Relaxed structures from a DFT study of Si on Ga's site at the Ga core of the 30° Shockley partial in GaSb (F-43m)

They can include metastable forms and reference structures, such as a clean host or a free molecule. Learned potentials proposed many of the starting structures, and made any amorphous part.

The defect in the dipole's cell (Ga287Sb288Si, net moment 0.2 μB), relaxed in r2SCAN:
576
Lattice="23.1983 -21.2788 1.0439 21.9976 21.2788 -0.9209 0 0 17.3492" pbc="T T T"
Sb 13.519 10.178 -0.39
Ga 31.075 11.064 -0.314
Sb 18.605 6.637 -0.195
Sb 26.127 6.626 -0.166
Ga 21.114 7.512 -0.162
Ga 28.618 7.509 -0.226
Sb 21.087 10.168 -0.175
Sb 28.592 10.158 -0.227
Ga 23.592 11.047 -0.17
Ga 16.043 11.052 -0.247
Sb 16.073 13.718 -0.221
Ga 26.093 14.588 -0.164
Sb 23.708 3.084 -0.078
Ga 18.673 3.983 -0.121
Ga 26.197 3.975 -0.111
Sb 23.594 13.703 -0.132
Ga 18.596 14.595 -0.143
Sb 26.121 17.243 -0.083
Sb 18.662 17.254 -0.054
Ga 23.832 0.432 0.05
Ga 21.183 18.154 -0.025
Ga 16.464 0.448 0.064
Sb 14.021 -0.485 0.16
Ga 14.04 -3.146 0.311
Ga 29.071 -3.096 0.258
Sb 34.208 -3.885 0.422
Ga 11.611 -6.826 0.503
Ga 34.209 -6.577 0.536
Sb 11.629 -4.214 0.512
Sb 9.081 -7.584 0.641
Ga 6.61 -3.134 0.774
Ga 36.733 -3.063 0.947
Sb 6.648 -0.457 0.935
Ga 4.212 0.478 1.045
Sb 44.593 -0.459 1.179
Ga 42.121 0.454 1.241
Sb 4.563 3.118 1.296
Ga 7.119 3.984 1.364
Sb 36.924 -0.379 1.461
Sb 7.18 6.646 1.473
Ga 37.334 4.041 1.626
Sb 37.346 6.683 1.659
Ga 9.718 7.497 1.689
Sb 12.363 3.04 1.835
Sb 34.821 3.21 1.845
Ga 32.357 7.564 1.793
Sb 32.344 10.202 1.825
Ga 12.257 11.091 1.753
Sb 14.811 6.633 1.865
Sb 29.882 6.644 1.933
Sb 17.312 10.176 1.935
Sb 10.367 -0.675 2.009
Ga 14.867 3.972 1.959
Ga 29.933 3.993 1.996
Sb 22.373 6.626 2.016
Ga 17.328 7.516 1.959
Ga 24.872 7.507 2.005
Sb 24.842 10.159 1.995
Ga 27.339 11.039 1.95
Ga 19.827 11.053 1.992
Sb 19.842 13.712 2.029
Sb 27.333 13.689 1.985
Ga 22.352 14.596 2.048
Sb 32.561 -0.402 2.129
Sb 19.944 3.091 2.071
Sb 27.457 3.091 2.061
Ga 22.443 3.973 2.079
Sb 22.403 17.253 2.137
Ga 24.909 18.151 2.114
Sb 25.135 -0.455 2.208
Ga 20.1 0.443 2.244
Ga 27.624 0.439 2.158
Ga 22.771 -17.262 2.343
Sb 17.614 -0.451 2.293
Ga 12.738 0.436 2.275
Sb 20.266 -18.163 2.379
Sb 22.837 -14.607 2.426
Ga 25.35 -13.722 2.436
Ga 22.833 -6.643 2.438
Sb 22.773 -3.989 2.369
Ga 17.756 -3.103 2.398
Ga 25.274 -3.107 2.372
Ga 17.847 -13.717 2.494
Sb 17.851 -11.066 2.52
Sb 25.375 -11.063 2.468
Ga 20.351 -10.18 2.471
Ga 27.892 -10.181 2.515
Sb 20.331 -7.527 2.455
Sb 27.89 -7.518 2.489
Ga 15.317 -6.662 2.539
Sb 15.276 -4.01 2.488
Sb 30.369 -3.956 2.474
Ga 32.894 -3.055 2.547
Ga 30.409 -6.626 2.572
Ga 10.338 -3.263 2.619
Si 34.824 0.728 2.633
Sb 32.943 -11.1 2.68
Ga 12.85 -10.219 2.661
Sb 12.837 -7.579 2.695
Sb 35.48 -7.506 2.738
Ga 7.827 -6.716 2.827
Sb 7.843 -4.074 2.889
Ga 38.011 -6.658 2.979
Ga 8.106 0.452 2.994
Sb 38.069 -3.991 3.073
Ga 40.619 -3.129 3.168
Sb 3.046 -0.46 3.218
Ga 0.573 0.456 3.284
Sb 40.89 -0.472 3.393
Ga 38.441 0.425 3.54
Sb 8.429 3.067 3.519
Sb 38.554 3.103 3.747
Ga 36.114 7.563 3.848
Ga 10.997 3.88 3.93
Sb 10.995 6.571 3.889
Sb 13.519 10.178 3.95
Ga 33.595 4.174 4.006
Sb 33.592 6.779 3.971
Ga 13.514 7.497 4.008
Ga 31.094 11.052 4.021
Sb 18.598 6.63 4.144
Ga 28.628 7.524 4.11
Sb 28.597 10.172 4.109
Ga 16.039 11.06 4.091
Sb 16.062 13.729 4.122
Sb 16.153 3.089 4.171
Sb 31.184 3.107 4.156
Ga 18.666 3.973 4.221
Ga 26.199 3.974 4.227
Sb 26.138 6.628 4.169
Ga 21.108 7.51 4.177
Sb 21.087 10.167 4.162
Ga 23.593 11.05 4.167
Sb 23.604 13.708 4.203
Ga 18.586 14.597 4.201
Ga 26.108 14.595 4.172
Ga 31.275 0.436 4.312
Sb 23.712 3.087 4.257
Sb 18.64 17.256 4.3
Sb 26.157 17.253 4.251
Ga 21.16 18.152 4.32
Sb 21.398 -0.451 4.397
Sb 28.814 -0.456 4.376
Ga 16.295 0.444 4.433
Ga 23.883 0.437 4.371
Sb 23.996 -18.161 4.505
Ga 26.519 -17.263 4.517
Ga 21.512 -3.103 4.529
Ga 19.041 -17.261 4.57
Sb 19.089 -14.608 4.644
Sb 26.596 -14.607 4.608
Ga 21.59 -13.719 4.604
Sb 21.603 -11.064 4.636
Ga 24.111 -10.182 4.633
Sb 24.094 -7.526 4.615
Ga 19.079 -6.645 4.626
Ga 26.605 -6.65 4.642
Sb 19.021 -3.993 4.563
Sb 26.547 -3.994 4.563
Ga 29.052 -3.101 4.607
Sb 13.796 -0.48 4.553
Ga 29.121 -13.728 4.675
Sb 29.158 -11.063 4.697
Ga 16.608 -10.182 4.7
Sb 16.586 -7.534 4.692
Ga 14.013 -3.127 4.653
Sb 14.121 -11.085 4.794
Ga 31.684 -10.183 4.822
Sb 31.701 -7.504 4.765
Sb 34.26 -3.894 4.775
Ga 11.548 -6.651 4.85
Ga 34.223 -6.582 4.871
Sb 11.525 -3.982 4.865
Sb 9.075 -7.579 4.978
Ga 6.669 -3.145 5.105
Sb 6.913 -0.48 5.211
Ga 34.912 0.707 5.163
Ga 36.822 -3.098 5.253
Ga 4.414 0.452 5.336
Sb 44.505 -0.458 5.552
Ga 42.028 0.451 5.634
Sb 4.591 3.109 5.623
Sb 37.18 -0.47 5.682
Ga 7.134 3.977 5.684
Sb 7.192 6.642 5.798
Ga 37.35 4.077 5.923
Sb 37.366 6.709 5.994
Ga 9.724 7.497 6.02
Sb 34.88 3.202 6.061
Ga 12.257 11.093 6.092
Sb 12.324 3.023 6.191
Sb 14.799 6.618 6.208
Ga 32.353 7.571 6.182
Sb 32.342 10.206 6.184
Ga 14.846 3.95 6.305
Ga 29.921 3.998 6.31
Sb 29.876 6.648 6.274
Ga 17.318 7.507 6.297
Ga 24.874 7.506 6.338
Sb 17.309 10.17 6.269
Sb 24.84 10.158 6.331
Ga 19.825 11.048 6.328
Ga 27.337 11.035 6.291
Sb 27.326 13.684 6.33
Sb 32.752 -0.381 6.382
Sb 19.949 3.092 6.406
Sb 27.448 3.09 6.404
Ga 22.447 3.973 6.416
Sb 22.375 6.626 6.351
Sb 19.846 13.706 6.362
Ga 22.356 14.595 6.38
Ga 24.918 18.157 6.438
Ga 20.126 0.443 6.54
Ga 27.583 0.438 6.543
Sb 22.412 17.253 6.464
Sb 17.647 -0.456 6.564
Sb 25.105 -0.457 6.572
Sb 20.25 -18.165 6.726
Ga 22.759 -17.263 6.687
Sb 22.77 -3.989 6.712
Ga 17.759 -3.108 6.722
Ga 25.27 -3.108 6.713
Sb 22.829 -14.608 6.766
Ga 17.862 -13.699 6.828
Ga 25.341 -13.717 6.776
Sb 25.372 -11.06 6.805
Ga 20.357 -10.173 6.811
Sb 20.331 -7.521 6.799
Sb 27.891 -7.517 6.825
Ga 22.832 -6.642 6.779
Sb 15.279 -4.014 6.807
Sb 30.38 -3.956 6.804
Ga 12.574 0.423 6.775
Sb 17.858 -11.053 6.861
Ga 27.89 -10.18 6.854
Ga 15.324 -6.666 6.864
Ga 30.411 -6.624 6.905
Ga 32.896 -3.022 6.851
Sb 32.945 -11.102 7.016
Ga 12.851 -10.223 6.963
Sb 12.841 -7.584 6.96
Sb 35.476 -7.506 7.084
Ga 10.307 -3.258 7.144
Ga 7.82 -6.727 7.172
Ga 38.003 -6.654 7.335
Sb 7.819 -4.088 7.262
Sb 38.051 -3.99 7.448
Ga 40.59 -3.115 7.523
Sb 3.102 -0.452 7.479
Ga 7.933 0.476 7.501
Ga 0.626 0.457 7.562
Sb 10.29 -0.667 7.758
Sb 40.75 -0.449 7.791
Ga 38.266 0.498 7.948
Sb 8.389 3.087 7.875
Sb 38.509 3.151 8.087
Sb 10.985 6.577 8.231
Ga 36.11 7.572 8.184
Ga 10.975 3.89 8.279
Ga 33.634 4.001 8.298
Sb 33.631 6.659 8.298
Ga 13.507 7.499 8.347
Sb 13.519 10.178 8.287
Sb 28.592 10.159 8.448
Ga 16.042 11.053 8.428
Ga 31.076 11.063 8.361
Ga 31.41 0.486 8.543
Sb 16.173 3.086 8.506
Sb 31.169 3.124 8.476
Sb 18.605 6.638 8.481
Sb 26.127 6.625 8.509
Ga 21.114 7.513 8.514
Ga 28.619 7.51 8.453
Sb 21.086 10.169 8.501
Ga 23.591 11.048 8.506
Sb 16.072 13.718 8.457
Sb 23.593 13.704 8.544
Ga 18.594 14.597 8.532
Ga 26.092 14.589 8.512
Sb 23.707 3.084 8.597
Ga 18.673 3.984 8.555
Ga 26.195 3.974 8.569
Sb 26.119 17.244 8.593
Sb 18.659 17.255 8.623
Sb 21.345 -0.451 8.747
Sb 28.921 -0.448 8.678
Ga 16.464 0.449 8.74
Ga 23.834 0.432 8.723
Ga 21.18 18.155 8.65
Sb 24.008 -18.161 8.834
Ga 26.53 -17.266 8.844
Sb 14.021 -0.485 8.835
Ga 19.02 -17.262 8.914
Sb 26.601 -14.609 8.936
Ga 21.584 -13.721 8.945
Sb 19.006 -3.988 8.903
Sb 26.557 -3.987 8.897
Ga 21.499 -3.102 8.867
Ga 29.066 -3.098 8.935
Sb 19.081 -14.606 8.984
Ga 29.128 -13.739 9.006
Sb 21.606 -11.065 8.974
Sb 29.159 -11.071 9.032
Ga 16.597 -10.183 9.039
Ga 24.113 -10.181 8.972
Sb 16.57 -7.533 9.033
Sb 24.1 -7.525 8.952
Ga 19.065 -6.642 8.966
Ga 26.61 -6.644 8.978
Ga 14.04 -3.146 8.986
Sb 14.098 -11.061 9.133
Sb 31.694 -7.505 9.104
Sb 34.231 -3.879 9.106
Ga 31.682 -10.184 9.158
Ga 11.612 -6.826 9.177
Ga 34.211 -6.567 9.21
Sb 11.629 -4.214 9.187
Sb 9.082 -7.585 9.315
Ga 6.609 -3.135 9.45
Ga 36.774 -3.042 9.611
Sb 6.646 -0.458 9.611
Ga 4.208 0.477 9.721
Sb 44.586 -0.457 9.852
Ga 42.111 0.45 9.917
Sb 4.562 3.118 9.971
Ga 7.119 3.984 10.039
Sb 36.938 -0.395 10.085
Sb 7.18 6.646 10.147
Ga 37.315 4.064 10.297
Sb 37.357 6.7 10.333
Ga 9.717 7.498 10.363
Ga 12.256 11.095 10.428
Sb 12.364 3.04 10.51
Sb 34.833 3.218 10.496
Sb 14.811 6.633 10.54
Ga 32.361 7.561 10.468
Sb 32.345 10.199 10.499
Ga 14.867 3.973 10.634
Sb 29.887 6.638 10.607
Ga 17.327 7.518 10.635
Sb 17.311 10.179 10.612
Ga 27.34 11.04 10.626
Sb 10.366 -0.675 10.685
Sb 19.945 3.091 10.746
Sb 27.461 3.089 10.736
Ga 29.941 3.985 10.675
Sb 22.374 6.625 10.691
Ga 24.874 7.506 10.681
Sb 24.843 10.159 10.669
Ga 19.826 11.055 10.667
Sb 19.84 13.714 10.705
Sb 27.333 13.689 10.66
Ga 22.35 14.598 10.724
Sb 32.523 -0.437 10.79
Ga 27.626 0.436 10.832
Ga 22.443 3.972 10.755
Sb 22.4 17.255 10.814
Ga 24.906 18.152 10.79
Sb 25.136 -0.455 10.881
Ga 12.737 0.436 10.95
Ga 20.105 0.443 10.92
Ga 22.764 -17.265 11.018
Sb 22.773 -3.988 11.043
Ga 25.274 -3.107 11.045
Sb 17.617 -0.45 10.968
Sb 20.26 -18.165 11.054
Sb 22.834 -14.611 11.1
Ga 25.346 -13.727 11.111
Sb 25.37 -11.069 11.142
Ga 20.355 -10.175 11.145
Sb 20.333 -7.523 11.13
Ga 22.834 -6.641 11.112
Sb 30.353 -3.982 11.146
Ga 17.758 -3.103 11.073
Ga 17.852 -13.703 11.169
Sb 17.856 -11.056 11.195
Ga 27.886 -10.19 11.189
Sb 27.879 -7.53 11.163
Ga 15.318 -6.661 11.214
Ga 30.393 -6.642 11.245
Sb 15.277 -4.009 11.163
Ga 32.859 -3.055 11.199
Ga 12.851 -10.217 11.336
Ga 10.339 -3.264 11.294
Ga 34.81 0.704 11.319
Sb 32.943 -11.1 11.354
Sb 12.837 -7.577 11.37
Sb 35.479 -7.502 11.413
Ga 7.829 -6.719 11.504
Sb 7.844 -4.077 11.564
Ga 38.01 -6.656 11.658
Ga 8.106 0.452 11.669
Sb 38.067 -3.994 11.75
Ga 40.614 -3.127 11.846
Sb 3.039 -0.459 11.895
Ga 0.564 0.455 11.961
Sb 40.888 -0.472 12.075
Ga 38.427 0.401 12.178
Sb 8.429 3.068 12.193
Sb 38.539 3.09 12.405
Ga 36.112 7.567 12.519
Ga 10.997 3.88 12.604
Sb 10.995 6.572 12.564
Sb 13.518 10.18 12.625
Ga 33.619 4.174 12.651
Sb 33.592 6.779 12.651
Ga 13.514 7.499 12.682
Ga 31.098 11.045 12.698
Sb 16.153 3.088 12.845
Sb 31.206 3.094 12.822
Sb 18.598 6.629 12.819
Sb 26.142 6.625 12.844
Ga 28.633 7.522 12.782
Sb 21.087 10.167 12.836
Sb 28.599 10.17 12.783
Ga 16.038 11.064 12.77
Ga 23.593 11.051 12.842
Sb 16.059 13.734 12.803
Ga 26.108 14.595 12.847
Sb 23.715 3.087 12.932
Ga 18.666 3.973 12.896
Ga 26.203 3.971 12.901
Ga 21.108 7.51 12.852
Sb 23.604 13.708 12.877
Ga 18.583 14.599 12.879
Sb 26.157 17.254 12.925
Ga 23.892 0.437 13.049
Ga 31.27 0.415 12.964
Sb 18.636 17.258 12.977
Ga 21.156 18.153 12.998
Sb 21.404 -0.45 13.074
Sb 28.807 -0.457 13.056
Ga 16.297 0.444 13.107
Sb 23.992 -18.162 13.18
Ga 19.022 -17.267 13.242
Ga 26.517 -17.265 13.193
Sb 19.023 -3.992 13.238
Sb 26.543 -3.998 13.237
Ga 21.514 -3.102 13.204
Sb 13.797 -0.481 13.228
Sb 19.086 -14.611 13.316
Sb 26.594 -14.608 13.283
Ga 21.586 -13.722 13.278
Ga 29.12 -13.729 13.35
Sb 21.601 -11.066 13.31
Ga 24.108 -10.184 13.308
Sb 24.091 -7.529 13.29
Ga 26.601 -6.653 13.316
Ga 19.081 -6.643 13.301
Ga 14.013 -3.128 13.328
Ga 29.046 -3.102 13.275
Sb 29.157 -11.064 13.371
Ga 16.609 -10.179 13.375
Sb 16.587 -7.532 13.367
Sb 31.698 -7.505 13.437
Sb 34.247 -3.882 13.435
Sb 14.122 -11.082 13.47
Ga 31.683 -10.183 13.496
Ga 11.549 -6.652 13.526
Ga 34.217 -6.569 13.541
Sb 11.525 -3.983 13.54
Sb 9.077 -7.584 13.655
Ga 6.669 -3.146 13.779
Ga 34.896 0.696 13.828
Ga 36.812 -3.087 13.923
Sb 6.912 -0.48 13.885
Ga 4.412 0.452 14.01
Sb 44.497 -0.457 14.234
Ga 42.016 0.45 14.315
Sb 4.591 3.109 14.297
Sb 37.174 -0.464 14.357
Ga 7.134 3.977 14.359
Sb 7.192 6.642 14.473
Ga 37.342 4.072 14.583
Sb 34.879 3.191 14.731
Sb 37.366 6.705 14.663
Ga 9.725 7.497 14.695
Ga 12.256 11.097 14.766
Sb 12.324 3.023 14.865
Sb 14.799 6.617 14.882
Sb 29.879 6.645 14.947
Ga 32.358 7.561 14.861
Sb 17.31 10.169 14.944
Sb 32.345 10.199 14.866
Ga 14.846 3.95 14.979
Ga 29.93 3.994 14.962
Sb 22.376 6.625 15.025
Ga 17.319 7.506 14.971
Ga 24.875 7.505 15.01
Sb 24.841 10.157 15.005
Ga 19.826 11.047 15.002
Ga 27.338 11.034 14.964
Sb 19.847 13.706 15.036
Sb 27.327 13.683 15.003
Sb 32.746 -0.381 15.059
Sb 19.95 3.091 15.081
Sb 27.455 3.09 15.078
Ga 22.448 3.972 15.09
Ga 22.356 14.595 15.055
Sb 22.413 17.252 15.138
Ga 24.919 18.157 15.112
Sb 17.648 -0.456 15.238
Ga 20.128 0.442 15.215
Ga 27.593 0.438 15.225
Sb 25.113 -0.456 15.256
Sb 20.243 -18.165 15.397
Ga 22.753 -17.265 15.361
Sb 22.827 -14.609 15.441
Sb 22.771 -3.988 15.388
Ga 17.76 -3.108 15.397
Ga 25.272 -3.108 15.388
Ga 12.574 0.422 15.449
Ga 17.86 -13.7 15.499
Ga 25.339 -13.719 15.451
Sb 17.858 -11.054 15.535
Sb 25.37 -11.061 15.48
Ga 20.357 -10.173 15.486
Ga 27.888 -10.182 15.529
Sb 20.331 -7.522 15.474
Sb 27.888 -7.52 15.499
Ga 15.324 -6.666 15.539
Ga 22.833 -6.642 15.455
Sb 15.28 -4.015 15.482
Sb 30.372 -3.961 15.473
Ga 32.879 -3.016 15.51
Ga 12.851 -10.224 15.638
Sb 12.841 -7.585 15.636
Ga 30.406 -6.628 15.576
Sb 32.944 -11.1 15.691
Sb 35.473 -7.5 15.753
Ga 7.821 -6.728 15.845
Ga 10.308 -3.258 15.818
Sb 7.819 -4.089 15.935
Ga 37.998 -6.643 16.015
Sb 38.039 -3.972 16.124
Ga 40.585 -3.113 16.201
Sb 3.103 -0.453 16.153
Ga 0.628 0.457 16.236
Ga 7.934 0.476 16.174
Sb 10.29 -0.667 16.431
Sb 40.74 -0.448 16.486
Sb 8.39 3.087 16.549
Ga 38.25 0.506 16.601
Sb 38.508 3.153 16.751
Ga 33.633 3.982 16.944
Sb 10.985 6.577 16.906
Ga 36.112 7.565 16.853
Ga 10.975 3.89 16.953
Sb 33.636 6.645 16.988
Ga 13.508 7.499 17.02
Sb 31.162 3.133 17.148
Ga 31.426 0.501 17.197
Sb 16.172 3.085 17.18
Sb 21.344 -0.452 17.423
Sb 28.939 -0.445 17.369
Sb 24.008 -18.161 17.507
Ga 26.53 -17.265 17.518
Ga 21.499 -3.103 17.542
Ga 19.024 -17.263 17.588
Sb 26.601 -14.608 17.61
Ga 21.584 -13.721 17.619
Sb 21.605 -11.065 17.649
Ga 24.113 -10.18 17.647
Sb 24.102 -7.524 17.628
Ga 19.064 -6.643 17.641
Sb 19.006 -3.99 17.578
Sb 26.56 -3.985 17.574
Sb 19.079 -14.608 17.657
Ga 29.128 -13.738 17.681
Sb 29.159 -11.07 17.706
Ga 16.596 -10.186 17.714
Sb 16.57 -7.536 17.709
Ga 26.613 -6.643 17.653
Sb 14.098 -11.066 17.809
Ga 31.682 -10.185 17.833
Sb 31.692 -7.505 17.776
